Simulation summary

## AlB2-type YB2, biaxially strained by -3.6% in the (0001) plane
DFT-PBEsol results
out-of-plane strain ε⊥ for the (0001) orientation: 1.980 %